Formula  Symmetry  Functional  Remark  Result
Ga2EuAs2O7  #155  r2SCAN meta-GGA  -  high-frequency edge of the phonon DOS 981 cm^-1; frequency of the uppermost LO branch as q → 0 981 cm^-1; average phonon frequency 343 cm^-1; θ_D (from mean phonon frequency) 657 K; largest gap in the phonon spectrum 201 cm^-1; E_ZPE 63.7 meV per atom
zinc gallate (ZnGa2O4)  #74  r2SCAN meta-GGA  -  high-frequency edge of the phonon DOS 725 cm^-1; average phonon frequency 365 cm^-1; θ_D (from mean phonon frequency) 700 K; largest gap in the phonon spectrum 0 cm^-1; E_ZPE 67.8 meV per atom; constant-volume specific heat (Cv, 298 K) 0.494 kJ/(kg K)
LaAg2F6  C2/m  r2SCAN meta-GGA  has imaginary modes; may be too low, without LO-TO splitting  high-frequency edge of the phonon DOS 430 cm^-1
rubidium hexafluorobismuthate (RbBiF6)  #148  r2SCAN meta-GGA  -  high-frequency edge of the phonon DOS 582 cm^-1; frequency of the uppermost LO branch as q → 0 582 cm^-1; average phonon frequency 234 cm^-1; θ_D (from mean phonon frequency) 449 K; largest gap in the phonon spectrum 256 cm^-1; E_ZPE 43.5 meV per atom